First-principles data

We ran DFT-r2SCAN on interstitial copper in zinc-blende BAs and found that its Bader charge of the Cu atom (defect charge +1) is 0.41 e.